[ωB97M-V//PBE0-D3(BJ)] gas-phase reaction cyclo[CH(SiI3)CHCHCHCH] → cyclo[CH(SiI2)CHCHCHCH] + I (remark: not checked against measurements): reaction enthalpy at 298 K = 287.7 kJ mol⁻¹
[ωB97M-V//ωB97X-D3(BJ)] the gas-phase dissociative ionization e⁻ + Rh(NH2)2 → Rh(NH2)⁺ + NH2 + 2 e⁻ (remark: not checked against measurements): thermochemical onset at 0 K = 10.28 eV